First-principles data

formula & symmetry & case & theory & remark & γ_surf [J/m^2] & measured \\
\hline
orthorhombic MnGeN2(110) surface & - & - & r2SCAN & - & 1.67 & - \\
cubic RhFeSc2(210) surface & Fm-3m, #225 & - & r2SCAN & - & 1.64 & - \\
CuAu-I-type PtMn(112) surface & - & - & r2SCAN & - & 2.07 & - \\
monoclinic K2Mn7Fe4O22H2(203) surface & C2/m, #12 & - & r²SCAN+U & - & 1.00 & - \\
beta-Si3N4 & P63/m & (11-20) surface, another cut & r2SCAN & - & 3.45 & Si3N4 (phase not stated): mean surface energy = 1.8 J/m² (clean powder) \\
CaCeEuYBi2Au2O12 & P1 & (001) surface & r2SCAN & - & 0.77 & - \\
monoclinic Al9Fe2(111) surface & P21/c, #14 & - & r2SCAN & - & 1.31 & - \\
MnAl3N4 & Cm & (001) surface & r2SCAN & may be polar & 2.12 & - \\
Pb2MgIrO6 & C2/m & (11-2) surface & r2SCAN & - & 0.97 & - \\
hexagonal Ag2NO3F(11-22) surface & P-6m2, #187 & - & r2SCAN & perhaps lowered by a distortion & 0.07 & - \\
tetragonal SnIn2Te(111) surface & I-42d, #122 & - & r²SCAN+rVV10 & - & 0.56 & - \\
trigonal Fe2NbC2(11-1) surface & P-3m1, #164 & - & r2SCAN & - & 1.78 & - \\
wurtzite BeTe(10-10) surface & - & - & r2SCAN & - & 0.40 & - \\
cubic Ru3Fe(110) surface & Pm-3m, #221 & - & r2SCAN & - & 2.77 & - \\
cubic NbYSrBaO6(311) surface & F-43m, #216 & - & r2SCAN & perhaps lowered by a distortion & 1.22 & - \\
cubic KSbF6(210) surface & Fm-3m, #225 & - & r2SCAN & perhaps lowered by a distortion & 0.13 & - \\